Q: What does r2SCAN+SOC give for CaPb₂ in P6₃/mmc (-3% biaxial strain in the (0001) plane, other dimensions held)?
A: The density of states within about 0.2 eV of the Fermi energy is 0.404 states/eV per atom, the total energy per atom referenced to zero strain is 21.93 meV per atom and the ⟨σ_∥⟩ (tension positive) is -3.792 GPa.